DD-PBE0 predicts that Ga4Al2AsSb5 [P1] has a calculated widest band gap in the vicinity of the Fermi level of 0.832 eV and a calculated energy gap between occupied and unoccupied states of 0.832 eV. PBEsol+D3(BJ) gives Cs2PbSbH [P21/m] (remark: doubtful: it includes the strain energy of another functional's geometry) a formation enthalpy of -0.38 eV/atom.